Simulation summary

[PBEsol] Co12MoNb2Ta [I4mm], neutral V_Nb defect (site 1 of 2), 32-atom host supercell, chemical potentials taken from the elemental phases: ΔEf = 4.25 eV
[rVV10] TaHfS2Se2 [P3m1], Te_S defect (next to 3 Hf), 1 of 8 replaced: substitutional energy = 1.72 eV
[HSE06] AlB2-type NbB2 [P6/mmm], Y substituting for Nb, 12.5% Y: DOS near EF (about ±0.4 eV) = 0.270 states/eV per atom
[HSE06] Pd5AuAl6 [P2/m], neutral Au-on-Pd antisite (site 2 of 3), 24-atom cell, from the pure elements (remark: doubtful: it includes the strain energy of another functional's geometry): ΔEf = 1.41 eV
[PBEsol] rock-salt zirconium monocarbide [Fm-3m], Li_Zr defect, 1 of 16 replaced: DOS near EF (about ±0.4 eV) = 0.270 states/eV per atom
[r2SCAN] AlPd5Nb [P4/mmm], neutral Pd_Al defect, 28-atom supercell: average outward breathing displacement of the defect's nearest neighbours = 0.073 angstrom, largest atomic shift in the host crystal = 0.088 angstrom
[r²SCAN+D3(BJ)] CoMn2O6 [C2/m], sheet, 2-layer (remark: not the ground state): electron affinity = 7.68 eV
[LDA] Sn2Sc6O (1 1 1) surface [Fm-3m], t_film = 20.5 Å (remark: doubtful: it includes the strain energy of another functional's geometry): specific surface energy = 1.45 J m-2